| Formula | Symmetry | Method | Result |
|---|---|---|---|
| YIr2Ge2 | P4/nmm | r²SCAN | 4p-projected electron count per Ge site in the occupied bands 2.8; E_F-referenced center of mass of the occupied Ge 4p partial DOS -4.24 eV |
| NiSn2Y6 | P-62m | r²SCAN | 5p-projected electron count per Sn site in the occupied bands 3.2; E_F-referenced center of mass of the occupied Sn 5p partial DOS -2.06 eV |
| C3H5F6FeN4O3P | P-1 | r2SCAN+rVV10 | 3d-projected electron count per Fe site in the occupied bands 6.3; mean energy of the filled iron 3d states measured from the valence band edge -1.36 eV; 2p-projected electron count per C site in the occupied bands 2.9; mean energy of the filled carbon 2p states measured from the valence band edge -4.08 eV; 3p-projected electron count per P site in the occupied bands 0.8; mean energy of the filled phosphorus 3p states measured from the valence band edge -7.07 eV |
| K2O6SnTe | R3 | r²SCAN | 5s-projected electron count per Te site in the occupied bands 0.7; mean energy of the filled tellurium 5s states measured from the valence band edge -8.78 eV; 5p-projected electron count per Te site in the occupied bands 1.3; mean energy of the filled tellurium 5p states measured from the valence band edge -4.47 eV; 2p-projected electron count per O site in the occupied bands 5.1; mean energy of the filled oxygen 2p states measured from the valence band edge -1.69 eV |
| AsBa6Sb2Se | P2_1/c | r2SCAN+rVV10 | 5p-projected electron count per Ba site in the occupied bands 6.0; E_F-referenced center of mass of the occupied Ba 5p partial DOS -14.45 eV; 5s-projected electron count per Sb site in the occupied bands 1.8; E_F-referenced center of mass of the occupied Sb 5s partial DOS -8.75 eV; 5p-projected electron count per Sb site in the occupied bands 4.9; E_F-referenced center of mass of the occupied Sb 5p partial DOS -1.94 eV |
| Te8TiZr4 | R-3m | r2SCAN+rVV10 | 5p-projected electron count per Te site in the occupied bands 4.4; E_F-referenced center of mass of the occupied Te 5p partial DOS -3.35 eV |
| In2RhSm | Cmcm | r²SCAN | 5p-projected electron count per In site in the occupied bands 2.1; E_F-referenced center of mass of the occupied In 5p partial DOS -2.87 eV |
| ScSe5 | Cmcm | r2SCAN+rVV10 | 3d-projected electron count per Sc site in the occupied bands 1.8; 4p-projected electron count per Se site in the occupied bands 4.2; E_F-referenced center of mass of the occupied Se 4p partial DOS -2.83 eV |
| Ba2MgIn3Al4 | P-4m2 | r²SCAN | 3p-projected electron count per Al site in the occupied bands 2.4; E_F-referenced center of mass of the occupied Al 3p partial DOS -2.59 eV |
| Ca3Rh2P3 | Cmcm | r²SCAN | 4d-projected electron count per Rh site in the occupied bands 8.5; E_F-referenced center of mass of the occupied Rh 4d partial DOS -3.13 eV; 3p-projected electron count per P site in the occupied bands 4.2; E_F-referenced center of mass of the occupied P 3p partial DOS -3.61 eV |
| Na2MgSn | P63/mmc | r²SCAN | 5s-projected electron count per Sn site in the occupied bands 1.7; mean energy of the filled tin 5s states measured from the valence band edge -7.04 eV; 5p-projected electron count per Sn site in the occupied bands 4.3; mean energy of the filled tin 5p states measured from the valence band edge -1.50 eV |
| Cs3FeO3 | P21/c | r2SCAN+U | 5p-projected electron count per Cs site in the occupied bands 5.9; mean energy of the filled cesium 5p states measured from the valence band edge -8.49 eV; 3d-projected electron count per Fe site in the occupied bands 5.8; mean energy of the filled iron 3d states measured from the valence band edge -4.80 eV; 2p-projected electron count per O site in the occupied bands 5.3; mean energy of the filled oxygen 2p states measured from the valence band edge -1.64 eV |